Computed values

## bare Ge(100) in the p(2×2) buckled-dimer reconstruction, surface Ge atom (bonded to 3 Ge; 0.8 Å below the surface's top heavy atom; one of 4 alike)
r²SCAN on r²SCAN+rVV10 geometries results
ground-state Bader charge of Ge: 0.05 e